Simulation summary

orthorhombic Hf2ZrRu3Co3Al3 in Imm2 by LDA (remark: doubtful: it includes the strain energy of another functional's geometry) -> ΔE_mix vs. F-43m HfRuCoAl and F-43m ZrRuCoAl 0.401 meV atom⁻¹